DFT results

In2AsP (P-4m2)
functional: PBEsol
calculated ε(lowest unoccupied) − ε(highest occupied): 0.036 eV

niobium phosphide (NbP) (Fdd2, #43), sulfur incorporated on the phosphorus sublattice, doped with 5.56% sulfur and biaxially strained by +0.75% in the (110) plane
functional: PBEsol
calculated ε(lowest unoccupied) − ε(highest occupied): 0.000 eV